Simulation summary

## AgF4OV [P21/c], (111) surface plane
r2SCAN results
surface energy: 0.2 J/m2

## Mg4PdY [Pmma], palladium self-interstitial
r2SCAN results
binding energy of one added Pd atom: 1.00 eV
volume that one added Pd atom takes up: 12.3 Å³
change of the cell's net moment with one Pd atom added: 0.00 μB

## Ag2S3Te [Cc], (021) surface plane
r2SCAN+rVV10 results
surface energy: 0.4 J/m2

## BeO4Zn3 [I-42m]
r2SCAN+rVV10 results
volume: 10 Å³/atom

## C2GaTi3 [P63/mmc], dilute Pd impurity
r2SCAN results
heat of solution of Pd: -0.26 eV
heat of solution of Pd at saturation: 0.55 eV
change of volume by one atom of Pd: 0.4 Å³

## Ag7In6 [R-3m], (0001) surface plane
r2SCAN results
work function: 4.2 eV

## CaGa2S4 [Imma], (211) surface
r2SCAN results
remark: perhaps lowered by a distortion
surface energy: 0.1 J/m2

## As8B15InP8 [C2], (22-1) surface plane
r2SCAN results
remark: may be polar
surface energy: 1.4 J/m2

## NaSn3Te4 [Cmmm]
the RPA on formation and cohesion (on r2SCAN's orbitals) results
remark: from white Sn
formation energy by the RPA: -0.43 eV per atom

## NbSi2Zr2 [P4/mbm], (100) surface plane
r2SCAN results
surface energy: 2.4 J/m2

## AlBCu2S4 [I-4]
r2SCAN results
density: 3.77 g/cm³
energy above competing phases: 12 meV/atom
cohesive energy: 4.37 eV/atom

## MgO4Sc2 [Fd-3m]
HSE06 results
calculated least direct gap: 5.75 eV
density: 3.54 g/cm³
energy above competing phases: 38 meV/atom

## Y3Si6N11 [P4bm], interstitial H
r2SCAN, against HSE06's band edges results
defect's donor level, below the conduction-band bottom: 1.83 eV
defect's deepest level, from the nearer band edge: 1.83 eV
defect's acceptor level, above the valence-band top: 2.48 eV
formation energy of interstitial H⁺ at the valence-band top: -0.93 eV

## Al3Ca7N2 [Cmmm], (100) surface plane
r2SCAN results
adsorption energy of whole H2 in r2SCAN: -0.06 eV

## Ge2Mn [I4/mcm], dilute Cu impurity
r2SCAN results
heat of solution of Cu: 0.12 eV
heat of solution of Cu at saturation: 0.17 eV
change of volume by one atom of Cu: 2.5 Å³

## Cu3SeTe3V [R3m], (10-11) surface plane
r2SCAN results
surface energy: 0.4 J/m2

## Ti7O13 [P-1]
r2SCAN+U results
energy of formation: -3.3 eV/atom
observed: formation enthalpy -6178 kJ/mol (298 K)

## FeB-type NdPt, (210) surface plane
RPBE results
adsorption energy of H by RPBE: -0.34 eV
adsorption energy of S by RPBE: -1.868 eV
adsorption energy of H less that of S by RPBE: 1.53 eV

## LiPdPt6 [Fm-3m]
r2SCAN results
density: 18.07 g/cm³
energy above competing phases: -1 meV/atom
cohesive energy: 5.22 eV/atom
states at Fermi level: 1.05 per eV per atom

## As4Hf3Ni4 [Pm]
r2SCAN+rVV10 results
bulk modulus: 155 GPa

## Cu2Ga2SSe3 [C2], neutral gallium vacancy defect, Ga-rich
r2SCAN+rVV10 results
defect formation energy: 2.5 eV

## Co2Th2Tl [Cmmm]
r2SCAN results
bulk modulus: 98 GPa

## Fe3Hf2Ir [P63/mmc], (10-10) surface plane
r2SCAN results
adsorption energy of whole H2O in r2SCAN: -1.04 eV

## Ag5CdMg4 [P4/mmm], (110) surface plane, slab: large
r2SCAN results
adsorption energy of H by r2SCAN: -0.063 eV

## BaO4TlV [Pnma]
HSE06 results
calculated least direct gap: 4.86 eV

## GeO5Sn3 [Cc], no spin
r2SCANh results
calculated band gap: 2.6 eV

## Cu8Ga7O16Os [P1]
r2SCAN results
density: 6.43 g/cm³
energy above competing phases: 230 meV/atom
cohesive energy: 4.46 eV/atom

## Li2BaS2 [I4/mmm]
r2SCAN+rVV10 results
shear modulus: 31 GPa
Young's modulus: 77 GPa

## Hf3N [R-3c]
r2SCAN results
elongation of the equilibrium shape: 1.09
flatness of the equilibrium shape: 1
mean surface energy of the equilibrium shape: 2.162 J/m²
formation energy of a 5 nm particle: -0.735 eV per atom
sphericity of the equilibrium shape: 0.96

## cubic O6Pb2ScTa
HSE06 results
volume: 13 Å³/atom

## Er3HfN4 [Cmmm], neutral nitrogen vacancy defect
r2SCAN results
remark: 4f moments left out
change of the net moment by a vacancy: 0.00 μB

## Ge7O32PtZr8 [C2]
HSE06 results
calculated band gap: 3.4 eV